Simulation summary

With rev-vdW-DF2, we obtain for the reaction CH3CH2I* → CH3CHI* + H* on Ru(0001) precovered with 5.9 CH3 per nm² (1.02 nm² cell) (remark: the barrier may be too high, as the path starts above the reactants' lowest state) a C-H distance in the transition state (breaking bond) of 1.44 Å, a magnitude of the transition state's imaginary frequency (rigid slab) of 852 cm-1, a net Bader charge on the adsorbate in the transition state of -0.08 e and a zero-point correction to the forward barrier of -0.15 eV.
Calculations on the reaction MoO2(acac)2* → MoO2(CH3C(O)CHC(CH2)O)(acac)* + H* on Mo(321) precovered with 5.4 CH3 per nm² (1.67 nm² cell, acac: acetylacetonate) with rev-vdW-DF2 (remark: a stray imaginary mode, so a lower structure may lie near; the layer rearranges into a higher form than its reference, and a lower one may exist; the search may have missed a lower arrangement of the layer) yield a C-H distance in the transition state (breaking bond) of 1.54 Å, a magnitude of the transition state's imaginary frequency (rigid slab) of 1038 cm-1, a net Bader charge on the adsorbate in the transition state of -3.55 e and a zero-point correction to the forward barrier of -0.17 eV.
With rev-vdW-DF2, we obtain for the reaction cyclo[CCH(O)CH2CH2CCHCH2CH2]* → cyclo[CCCH2CH2CCH(O)CH2CH2]* + H* on Ir(100) a C-H distance in the transition state (breaking bond) of 1.49 Å, a magnitude of the transition state's imaginary frequency (rigid slab) of 745 cm-1, a net Bader charge on the adsorbate in the transition state of -0.84 e and a zero-point correction to the forward barrier of -0.14 eV.
With rev-vdW-DF2, we obtain for the reaction Ni(CH2CHCH2)(Cp)* → Ni(CH2CHCH)(Cp)* + H* on Al/Ni-terminated NiAl(110) precovered with 10.7 H per nm² (0.94 nm² cell) (remark: the barrier may be too high, as the path starts above the reactants' lowest state) a C-H distance in the transition state (breaking bond) of 1.86 Å, a magnitude of the transition state's imaginary frequency (rigid slab) of 452 cm-1, a net Bader charge on the adsorbate in the transition state of -0.88 e and a zero-point correction to the forward barrier of -0.15 eV.
With rev-vdW-DF2, we obtain for the elementary step CH2CCHCO* → CHCCHCO* + H* at the Al/Ru-terminated (110) surface of RuAl a C-H distance in the transition state (breaking bond) of 1.47 Å, a magnitude of the transition state's imaginary frequency (rigid slab) of 754 cm-1, a net Bader charge on the adsorbate in the transition state of -1.79 e and a zero-point correction to the forward barrier of -0.10 eV.
Calculations on CHC* + O* -> C2* + OH* on Rh (100) with rev-vdW-DF2 yield a C-H distance in the transition state (breaking bond) of 1.35 Å, a H-O distance in the transition state (forming bond) of 1.28 Å, a magnitude of the transition state's imaginary frequency (rigid slab) of 1471 cm-1, a net Bader charge on the adsorbate in the transition state of -1.12 e and a zero-point correction to the forward barrier of -0.10 eV.
With rev-vdW-DF2, we obtain for the elementary step CH3N(CH3)CH2CH* → CH3N(CH3)CHCH* + H* at the Co/Si-terminated (110) surface of CoSi2 a C-H distance in the transition state (breaking bond) of 1.49 Å, a magnitude of the transition state's imaginary frequency (rigid slab) of 751 cm-1, a net Bader charge on the adsorbate in the transition state of -0.96 e and a zero-point correction to the forward barrier of -0.15 eV.
Calculations on the CH2NCH* → CH2NC* + H* step on the (001) face of Al/Cu-terminated η2-CuAl, indexed with b < c < a with rev-vdW-DF2 yield a C-H distance in the transition state (breaking bond) of 1.68 Å, a magnitude of the transition state's imaginary frequency (rigid slab) of 553 cm-1, a net Bader charge on the adsorbate in the transition state of -1.56 e and a zero-point correction to the forward barrier of -0.17 eV.
With rev-vdW-DF2, we obtain for the surface reaction HCO* → CO* + H* over θ-CuAl2(101) (Al/Cu termination) a C-H distance in the transition state (breaking bond) of 1.53 Å, a magnitude of the transition state's imaginary frequency (rigid slab) of 676 cm-1, a net Bader charge on the adsorbate in the transition state of -0.73 e and a zero-point correction to the forward barrier of -0.19 eV.
Calculations on N(CH3)2* → CH3NCH2* + H* on the Si-terminated Mo5Si3(110) surface with rev-vdW-DF2 yield a C-H distance in the transition state (breaking bond) of 1.42 Å, a magnitude of the transition state's imaginary frequency (rigid slab) of 922 cm-1, a net Bader charge on the adsorbate in the transition state of -1.03 e and a zero-point correction to the forward barrier of -0.16 eV.
With rev-vdW-DF2, we obtain for C6H6* → cyclo[CCHCHCHCHCH]* + H* on the Pt(111) surface a C-H distance in the transition state (breaking bond) of 1.73 Å, a magnitude of the transition state's imaginary frequency (rigid slab) of 780 cm-1, a net Bader charge on the adsorbate in the transition state of 0.17 e and a zero-point correction to the forward barrier of -0.18 eV.
Calculations on the reaction Ti(N(CH3)2)2Cl2* → Ti(CH3NCH2)(N(CH3)2)Cl2* + H* on Al-terminated γ-TiAl(110) precovered with 19.0 Ti per nm² (slab area 1.37 × 10⁻¹⁴ cm² per cell) with rev-vdW-DF2 (remark: the surface itself rearranges; the layer rearranges into a lower form than its reference) yield a C-H distance in the transition state (breaking bond) of 1.49 Å, a magnitude of the transition state's imaginary frequency (rigid slab) of 932 cm-1 and a zero-point correction to the forward barrier of -0.13 eV.